DFT results

NbTa2AsB2 (space group Amm2, no. 38), on the lattice of Ta2NbAsP2 by DFT (r2SCAN) => density of electronic states g(E) within roughly 0.2 eV on either side of the Fermi level 0.659 states/eV per atom
Au4RbKCs2Se4 (space group Imm2, no. 44), -2% uniaxial strain along [100] by DFT (PBEsol) (remark: without LO-TO splitting) => highest optical phonon frequency at Γ 235 cm⁻¹
ordered Sr0.75Ca0.25O (space group Pm-3m, no. 221), -0.5% uniaxial strain along [001] by PET-OMat-S (machine-learned potential) => average volume per atom 16.8 Å^3/atom
AlKCs2H6 (space group Fm-3m, no. 225) by PET-OMAD-S (machine-learned potential) (remark: without LO-TO splitting) => highest optical phonon frequency at Γ 1491 cm⁻¹
BiSb3O8 (space group C2, no. 5) by DFT (r2SCAN) => theoretical lowest direct band-gap energy E_dir 3.231 eV
Ti2LiAl3 (space group Cmmm) by PET-OMat-S (machine-learned potential) => average volume per atom 16.0 Å^3/atom
ZrPdSn (space group P63mc) by DFT (PBEsol) (remark: doubtful) => intraband plasma frequency ωp (isotropic average) 2.036 eV, unscreened plasma frequency along c 1.661 eV, (ρλ)_c 40.86 10⁻¹⁶ Ω m²
SbPO2F6 (space group P-1, no. 2) by SevenNet-l3i5+D3(BJ) (machine-learned potential) => shear modulus (VRH average) 5.06 GPa, Young's modulus E in the Hill approximation 13.26 GPa, polycrystalline Poisson's ratio ν (Hill average) 0.311